| Crystal | Symmetry | System | Theory | Result |
|---|---|---|---|---|
| Ca$_{11}$Al$_{14}$O$_{32}$ | C2, No. 5 | substitutional Pd impurity at the Al site | the study of a defect (r²SCAN, against HSE06's band edges) | defect formation enthalpy at mid-gap E$_F$ under the growth conditions most favourable to the defect 2.81 eV |
| Ge2As2Se5 | P-3m1 | Sb on Se's site | the study of a defect (r²SCAN+rVV10, against HSE06's band edges) | defect formation enthalpy at mid-gap E$_F$ under the growth conditions most favourable to the defect -0.10 eV |
| alpha-Al2O3 | R-3c | Be on Al's site | the study of a defect (r²SCAN, against HSE06's band edges, with one trapped carrier's self-interaction removed) | defect formation enthalpy at mid-gap E$_F$ under the growth conditions most favourable to the defect 0.34 eV |
| ordered CuIn$_{0.5}$Ga$_{0.5}$TeSe | C2, No. 5 | interstitial Be | the study of a defect (r²SCAN+rVV10, against HSE06's band edges) | defect formation enthalpy at mid-gap E$_F$ under the growth conditions most favourable to the defect 2.76 eV; interstitial formation energy at mid-gap (elemental reference) 1.76 eV |
| Sc$_3$IrO$_6$ | R$\bar{3}$, No. 148 | substitutional Lu impurity at the Ir site | the study of a defect (r²SCAN, against HSE06's band edges, with one trapped carrier's self-interaction removed) | defect formation enthalpy at mid-gap E$_F$ under the growth conditions most favourable to the defect -0.33 eV; E$_{form}$ (lowest-energy defect site, midgap E$_F$, growth conditions favouring the defect) -0.33 eV |
| YAl$_7$N$_8$ | Cm, No. 8 | substitutional Cr impurity at the Al site | the study of a defect (r²SCAN, against HSE06's band edges) | defect formation enthalpy at mid-gap E$_F$ under the growth conditions most favourable to the defect 1.22 eV |
| Ta$_3$N$_5$ | Cmcm, No. 63 | interstitial O | the study of a defect (r²SCAN, against HSE06's band edges) | defect formation enthalpy at mid-gap E$_F$ under the growth conditions most favourable to the defect 3.06 eV; interstitial formation energy at mid-gap (elemental reference) -0.76 eV |
| Sc2Ge2O7 | Fd-3m | interstitial As | the study of a defect (r²SCAN, against HSE06's band edges) | defect formation enthalpy at mid-gap E$_F$ under the growth conditions most favourable to the defect 6.71 eV; interstitial formation energy at mid-gap (elemental reference) 6.71 eV |